First-principles data

ordered Sc0.75In0.25N (010) surface (Pmmn), 11.3 Å slab by r²SCAN+D3(BJ)-ATM+SOC => specific surface energy 1.42 J/m2
TaFeB (10-10) surface (P-62m), 10.2 Å slab by hybrid DFT (HSE06) (remark: doubtful) => magnetic moment 0.70 μB/atom
ScZnIn2 (Cmcm), (001) surface, 12.4 Å film by DFT (r2SCAN) => specific surface energy 0.88 J/m2
ScHfN (11-20) surface (P3m1), 8.0 Å slab by hybrid DFT (HSE06) (remark: doubtful: it includes the strain energy of another functional's geometry) => specific surface energy 1.91 J/m2
Ti6Ta2Mo (P-3) by rev-vdW-DF2 => density of states within about 0.2 eV of the Fermi energy 1.078 states/eV per atom
Nb5S4 (I4/m), (101) surface, 9.3 Å film by hybrid DFT (HSE06) => calculated Eg 0.00 eV
ordered Ga0.5Al0.5As (Cm) by MGGAC => density of states within about 0.4 eV of the Fermi energy 0.295 states/eV per atom
Mg3Au12In (P4/mmm), cadmium incorporated on the gold sublattice (Cd_{Au}) (site 4 of 5), substitution level 1/24 by SCAN+rVV10 (remark: doubtful: it includes the strain energy of another functional's geometry) => substitutional energy 0.12 eV